Computed values

The band of the rock of CH3 bonded to C (the highest in wavenumber of 3 such; one mode per cell) at the reacting site after the step O-AlMe(OiPr)* + H2O → O-Al(OH)(OiPr)* + CH4 (earlier: AlMe2(OiPr) monomer binds at O-H and loses Me as CH4) on amorphous InGaZnO4 with 6.9 OH per nm² (1.2 nm² cell) was studied in r²SCAN+rVV10 (remark: one small patch, and a learned potential made the glass; the product may have lower forms), where its share of the named motion in the band equals 69 %.

Within DD-PBE0 on HSE06 geometries, a complex of a beryllium atom occupying a gallium lattice site and an iron atom occupying a gallium lattice site (Be_Ga–Fe_Ga) in wurtzite GaN (charge -1, spin 5/2, about C1 symmetry, nucleus: Ga with 4 N at 1.95 Å, 3.17 Å from the atom with the most spin) (remark: the isotropic part lacks core polarization) is found to have an isotropic ⁶⁹Ga hyperfine coupling a of 7.11 MHz and an axial ⁶⁹Ga hyperfine coupling b (A∥ = a + 2b) of 1.00 MHz.

Within HSE06-D3(BJ)//r²SCAN+rVV10, the reaction Ti* + 4 Htfac(g) → Ti vacancy holding 4 H + Ti(tfac)4(g) (tfac = trifluoroacetylacetonate) at a top Ti atom (originally bonded to 5 O) on bare anatase TiO2(101) (1.55 nm² cell) (remark: r2SCAN+rVV10 missed its lab check on which materials etch) is found to have an overall reaction energy per atom removed of -0.42 eV.

One added atom of aluminum in NiSi2 (Fm-3m) (having replaced one Si by kick-out, that Si pushed off its site) was studied in RPBE (remark: not checked against measurements; a lower pair with a displaced host atom isn't counted; the real crystal may never be dilute in its defects), where its formation energy relative to that of Al's most stable site (extreme Ni-rich limit, where a native defect costs no energy) equals 3.66 eV, its formation energy relative to that of Al's most stable site (extreme Si-rich limit, where a native defect costs no energy) equals 3.00 eV and its formation energy relative to that of Al's most stable site (chemical potentials midway between their two extremes) equals 3.33 eV.

Within HISS, H_i in a-In-Ga-Zn-O (In:Ga:Zn = 2:1:3) (structure 3, 162 atoms per cell, EF = EC, μ = ½E(H2)) (remark: a learned potential made the glass; not checked against measurements) is found to have a formation energy at the most stable site (charge +1) of -0.88 eV.

the elementary step SiHCl3* → SiHCl2* + Cl* on δ-phase Ni2Si(100) in the b < a < c axis setting (Ni termination) with Si pre-adsorbed at 13.4 per nm² (1.05 nm² surface supercell) was studied in harmonic transition-state theory on rev-vdW-DF2 (remark: this method missed its lab check on clean surfaces' barriers; the surface itself rearranges), where its log10 of the backward rate constant in s⁻¹ (300 °C, per site at unit coverages) equals -4.0.

anatase TiO2 (I41/amd) with Sn on 3.12% of the Ti sites (9.1×10²⁰ cm⁻³) (periodic array of neutral dopants, at the undoped r2SCAN lattice, no spin-orbit coupling) was studied in LAK on r²SCAN geometries (remark: not checked against measurements), where its dopant scattering potential for electrons (rms matrix element times cell volume, between states 0.66 Å⁻¹ apart and 0.12 eV from the band edge) equals 62 eV Å³.

A complex of a nitrogen atom occupying an oxygen lattice site and a vacancy on the indium sublattice (N_O–V_In) in cubic In2O3 (6-fold O-coordinated In site, mean distance 2.19 Å, total magnetic moment 1 μB for q = +3 and 0 μB for q = +2) was studied in HISS (remark: it has rearranged away from the named sites; one charge is never the lowest (negative U); the same atoms are lower as another defect; the host also self-traps holes; such values missed their lab check), where its vertical photoionization energy (hole release from charge +3) equals 2.05 eV.

Within r²SCAN+rVV10, polar o-ZrO2 co-doped on the cation sublattice with La (9.38%) and V (9.38%) (fully relaxed at zero stress, one Zr26La3V3O64 special quasirandom structure, uniform switching path that exchanges the polar and spacer layers) (remark: the polar phase is strongly distorted) is found to have a volume per cation site (at the transition state) of 35.25 Å³ and a calculated band gap (at the transition state) of 2.45 eV.

Li and P co-doped wurtzite GaN (12.5% and 12.5% of cation sites, respectively) (fully relaxed, one Ga36Li6P6N48 SQS, uniform switching through the layered hexagonal (P6_3/mmc) structure) was studied in r²SCAN+rVV10, where its volume per cation site (at the transition state) equals 21.37 Å³, its c/a ratio (at the transition state) equals 1.409 and its calculated band gap (at the transition state) equals 0.85 eV.

Within DD-PBE0 on HSE06 geometries, a complex of substitutional aluminum and substitutional nitrogen (Al_C–N_C) in C (Fd-3m) (charge +1, spin 1/2, about Cs symmetry, nucleus: C with 4 C at 1.49 to 1.56 Å, 1.49 Å from the atom with the most spin, mean of 2 alike) (remark: probably depends on the cell's size) is found to have an isotropic ¹³C hyperfine coupling a of -5.57 MHz, an axial ¹³C hyperfine coupling b (A∥ = a + 2b) of 1.98 MHz and a net spin on the atom (in its Voronoi cell) of 0.008 electrons.

Within r²SCAN-D4/SMD//B3LYP-D4, the aqueous cleavage of the Ta-O bond of TaO(OH)2-OTaO(OH)2 (a cluster model of Ta2O5) by oxalic acid (microsolvated by 3 extra waters, 1 mol/L etchant, metal binds the entering ligand first) (remark: this method missed its lab check; the metal has fewer neighbors than in many solids, so may react far more easily than its film; the metal may hold too few waters; ωB97M-V's barriers on metals are below measured ones; forms with a further bridge, which can be much lower, were left out) is found to have a Gibbs energy barrier at 25 °C (largest rise from the reactants or any minimum reached first) of 62.2 kJ/mol and a log10 of the Eyring rate per bond in s⁻¹ (25 °C, 1 mol/L of etchant) of 1.9.